First-principles data

At the DFT (PBEsol) level, FeCo2PdN in P4/mmm (+2.25% shear strain between [110] and [001]) shows an electronic DOS in a window of about ±0.2 eV centered on the Fermi energy of 0.915 states/eV per atom, a near-E_F spin polarization of -60.35 %, a highest spin magnetic moment among all atomic sites of 2.506 Bohr magnetons, an elastic strain energy of 1.532 meV atom⁻¹ and a shear stress of 2.037 GPa.
According to hybrid DFT (HSE06), In2AlGaS4 in Cm (+1% biaxial strain in the (010) plane, other dimensions held) has a theoretical E_g of 1.69 eV.